Computed values

Rb₃Se₂S in No. 189
functional: r2SCAN+rVV10
electron density of states mass: 0.81 m_e
effective density of conduction states at 300 K: 1.8e+19 per cm³
distance to the next conduction band: 0.24 eV
hole mass: 2.8 m_e
hole density of states mass: 5.2 m_e
effective density of valence states at 300 K: 3e+20 per cm³